Simulation summary

At the ωB97X-D3(BJ) level, gaseous CoCl2Br⁻ (quartet, anion of: bromodichlorocobalt) shows a Co–Cl distance (center to ligand) of 2.216 Å, a distance between the cobalt and bromine atoms of 2.365 Å, a Br–Co–Cl interatomic angle of 120 degrees and an angle Cl-Co-Cl of 120 degrees.
According to ωB97X-D3(BJ), the reactant complex (RC) for the abstraction CoCl$_{2}$(g) + SiH$_{3}$(g) → CoCl(g) + SiH$_{3}$Cl(g) (spin multiplicity 3) has a Co-Cl bond length (bond that breaks during the reaction) of 2.10 Å, a Mayer bond index of the Co-Cl bond that the reaction cleaves of 0.92, a Si-Cl internuclear distance for the bond formed in going from reactants to products of 2.86 Å and a Mayer bond order of the Si–Cl bond formed in the reaction of 0.20.
At the ωB97X-D3(BJ) level, gas-phase ligand exchange between Co(TMEDA)Cl$_{2}$ and Si$_{2}$H$_{6}$ to give CoH(TMEDA)Cl and SiH$_{3}$SiH$_{2}$Cl (tmeda: tetramethylethylenediamine) shows a reacting Co-Cl bond length in reactant 1 of 2.21 Å, a Mayer bond order in reactant 1 of the Co–Cl bond involved in the reaction of 0.85, an atomic charge of Co in the first reactant from Hirshfeld population analysis of 0.26 e, a bond distance d(Si–H) (reactant 2, reacting bond) of 1.49 Å, a Si–H Mayer bond order in the second reactant (reacting bond) of 0.95 and a Si Hirshfeld charge (reaction site, second reactant) of 0.2 e.
According to ωB97X-D3(BJ), the gas-phase protolysis Co(acac)2 + HCl → Co(acac)Cl + Hacac (Hacac: acetylacetone (enol), acac: acetylacetonate) has a new Co–Cl bond length in the first product of 2.14 Å, a Mayer's bond order for the new cobalt-chlorine bond in the first-listed product of 1.01, a Hirshfeld stockholder charge on the first product's cobalt atom of 0.42 e, a H-O distance (new bond, second product) of 1.01 Å and a BO_Mayer(H–O) of the new bond in product 2 of 0.86.
At the ωB97X-D3(BJ) level, gaseous CoCl(CO)⁻ (doublet, anion of: carbonylchlorocobalt) shows a distance between the cobalt and chlorine atoms of 2.184 Å, a distance between the cobalt and carbon atoms of 1.684 Å and a C–Co–Cl interatomic angle of 180 degrees.
At the ωB97X-D3(BJ) level, gaseous CoCl2Br (name: bromodichlorocobalt) shows a Co–Cl distance (center to ligand) of 2.084 Å, a distance between the cobalt and bromine atoms of 2.222 Å, a Br–Co–Cl interatomic angle of 119 degrees and an angle Cl-Co-Cl of 121 degrees.